Calculations on a vanadium-for-hafnium substitution (next to 3 N) in monoclinic Hf3Zr3CN3 (Cm) (1 in every 9 substituted) with HSE yield a substitutional energy of 1.32 eV.
Calculations on neutral V_Te (site 6 of 8) in rhombohedral BeCd2Zn5Te8 (R3m) (48-atom simulation cell, with respect to the elemental phases) with r²SCAN yield a ΔE_f of 3.44 eV.
Calculations on hexagonal Ti4GaC2S (P-6m2) with PET-OMAD-S (machine-learned potential) yield a volume of 12.7 A^3/atom.
With r²SCAN, we obtain for rhombohedral AcCuF6 (R-3m) a total magnetic moment per atom of 0.25 Bohr magnetons per atom.
Calculations on a (1 1 0)-oriented tetragonal Hf5CuZn4 surface (P4/mmm) (film 9.2 angstroms in thickness) with GGA-PBEsol yield a calculated E_gap of 0.00 eV.
Calculations on the (010) surface of Ag2Te2S (C2/m) (4.2 Å film) with HSE yield an electron affinity (EA) of 5.44 eV.
Calculations on orthorhombic ordered Mg0.5Zn0.5O (Cmmm) with HSE yield a calculated maximum gap around the Fermi energy of 3.691 eV and a calculated energy separation between the highest filled and lowest empty states of 3.691 eV. When Mg0.5Zn0.5O (alloy) is measured, the band gap is 4.5 eV (film).
Calculations on Ru_Mn in G-phase MnAl12 (1 in every 4 substituted) with r2SCAN-L yield a substitutional energy of -1.04 eV.